According to r2SCAN with half a core hole, an O atom (neighbours In at 2.08 Å (which has 5 O), In at 2.11 Å (5 O), In at 2.11 Å (6 O)) in amorphous In-Ga-Zn oxide (In:Ga:Zn = 2:1:2) (defect-free, quenched sample 2, 1 eV broadening, energy scale calibrated to ZnO's measured peak) (remark: not checked against measurements; a learned potential made the glass) has a peak cross-section of the O K-edge absorption (1st of 3 peaks) of 1.11 Mb, a peak cross-section of the O K-edge absorption (2nd of 3 peaks) of 0.74 Mb and a peak cross-section of the O K-edge absorption (3rd of 3 peaks) of 0.93 Mb.

According to HSE06, substitutional titanium (Ti_Ga) with additional hydrogen near the a-Al2O3/a-InGa3Zn2O8 heterointerface (2.2 Å into the a-InGa3Zn2O8 from interface 1) (remark: one site in one model; not checked against measurements) has a binding energy (positive if bound) relative to a free H atom (charge +1 before and after) of 2.28 eV, a binding energy (positive if bound) relative to a free H atom (Fermi level at the VBM of amorphous InGa3Zn2O8) of 5.35 eV, a binding energy (positive if bound) relative to a free H atom (Fermi level at mid-gap of amorphous InGa3Zn2O8) of 3.92 eV and a binding energy (positive if bound) relative to a free H atom (Fermi level at the CBM of amorphous InGa3Zn2O8) of 2.49 eV.

According to r2SCAN, an O atom (bonded to 2 In, 1 Ga and 1 Zn; 3.88 Å from the defect) at an O vacancy holding one H (charge -1; as H on metal; the missing O was bonded to 1 In, 1 Ga and 1 Zn; nearest metals In at 1.6 Å, Ga at 1.7 Å, Zn at 2.5 Å, Zn at 2.7 Å and Ga at 3.7 Å) in amorphous InGaZnO4 (remark: such values missed their lab check; a learned potential made the glass; metals trap two of the electrons, and in HSE06 such forms are almost never as stable as charge +1) has a quadrupole coupling C_Q of ¹⁷O of -3.41 MHz and a field-gradient asymmetry η of 0.61.

At the r2SCAN on HSE06 geometries level, Ga on Al's site in alpha-Al2O3 in R-3c (charge +1, spin 1/2, about C1 symmetry, nucleus: Al with 6 O at 1.85 to 1.97 Å, 3.33 Å from the atom with the most spin) (remark: the isotropic part lacks core polarization) shows an isotropic ²⁷Al hyperfine coupling a of -9.16 MHz and an axial ²⁷Al hyperfine coupling b (A∥ = a + 2b) of 0.63 MHz.

According to rev-vdW-DF2, H incorporated interstitially just under the mixed Al–Sc termination of Al3Sc(111) (1.1 H atoms/nm², lowest-energy site within 2.15 Å below the surface) has a largest displacement of a host atom of 0.31 Å and a strain energy of the host lattice of 0.20 eV.

At the scalar-relativistic r2SCAN level, a two-atom system of uncharged Ga and Tl in free space (lowest state identified, spin-unrestricted SCF) shows an expectation value of S² (2.4 Å apart) of 2.01.

According to BEEF-vdW on rescaled rev-vdW-DF2 geometries, Hf in place of one Co atom 0.7 Å below the Si-terminated CoSi2(111) surface (remark: the same calculation in rev-vdW-DF2 missed its lab check on pure metals; the thin clean slab is slightly more stable with its upper planes slid; reference state: a host atom moved far off its site) has a segregation energy (from the like site 3.8 Å deep, negative if this site is favored) of -0.96 eV.

According to rev-vdW-DF2, a (211) slab of diplatinum silicide (Pt2Si) in I4/mmm (outer planes as cut: Pt/Si/Pt/Pt at depths of 0.0/0.4/0.8/1.7 Å, axes: 4.0 × 4.0 × 6.0 Å) (remark: not checked against measurements) has a surface energy of 2.0 J/m².

At the ωB97M-V/SMD//B3LYP-D4 level, the second intermediate in the aqueous cleavage of the In-O bond of In(OH)2(H2O)-OSn(OH)3 (a cluster model of an oxide of In, Ga, Zn or Sn, such as IGZO or ITO) by H2O2 (keeping its O-O bond) (3 further explicit waters, etchant at 1 mol/L, a path on which the metal first binds the new group; at this point: with the bond whole and a new group other than water on the metal) shows a In-O Wiberg bond order (bond to the leaving group) of 0.35, an intrinsic atomic orbital charge on the central In of 1.56 e and an intrinsic atomic orbital charge on the leaving O of -0.88 e.

At the ωB97M(2)//PBE0-D3(BJ) level, the gas-phase reaction SnCl3(NHiPr) → SnHCl3 + HN=CMe2 (remark: not checked against measurements) shows an activation enthalpy at 298 K (one step) of 214.6 kJ/mol.

At the rev-vdW-DF2//r2SCAN+rVV10 level, the reaction HfCl4 → HfCl3* + Cl* (dissociative adsorption) on bare GaAs(110) (1.35 nm² cell) (remark: r2SCAN+rVV10 missed its lab check on barriers) shows an activation barrier (from the adsorbed state) of 0.42 eV, a transition-state energy (relative to the separated reactants) of -0.46 eV, a reverse barrier (from an intermediate) of 0.31 eV and an overall barrier (largest rise from any state to a later one) of 0.42 eV.

According to r2SCAN (VASP), manganese replacing gallium at the intrinsic stacking fault on the (111) plane in gallium phosphide (GaP) in F-43m (defect charge of -1) has a magnetic moment of Mn (on the site nearest the fault plane) of 4.15 μB and a magnetic moment of Mn (far from the fault) of 4.14 μB.